1. Ni: PBEsol elastic modulus C12 183.3 GPa, elastic modulus C44 149.0 GPa, highest spin moment of any atom 0.628 Bohr magnetons [observed: C12 150 GPa (fcc, single crystal), C44 125 GPa (fcc), ordered moment 0.6 μB (fcc, for Ni, 0 K, neutron diffraction)]